crystal & symmetry & system & method & result \\
\hline
BaCaHf2O6 & P4/mmm & - & WC & theoretical VBM–CBM gap 3.46 eV \\
Ir1 Mo3 & Pm-3n & ε_biax = +1.2% in the (001) plane & MACE-MPA-0 (machine-learned potential) & strain energy 5.331 meV/atom; mean in-plane normal stress in the tension-positive convention 4.507 GPa \\